Calculated properties

At the r2SCAN+rVV10 level, a (100)-oriented SnAc$_2$Te surface (I4$_1$/amd, No. 141) shows an E$_{vac}$ − E$_F$ of 3.38 eV.